Calculated properties

| formula | case | theory | remark | Hill bulk modulus [GPa] | Hill shear modulus [GPa] |
|---|---|---|---|---|---|
| ZrO2 (polar orthorhombic, Pca2_1) with Ce on 12.5% of cation sites, dopants filling adjacent cation planes in turn, the planes perpendicular to the orthorhombic c axis of the polar phase | Zr28Ce4O64 supercell, cell shape and volume relaxed to zero stress | r2SCAN meta-GGA | not checked against measurements | 200 | 96 |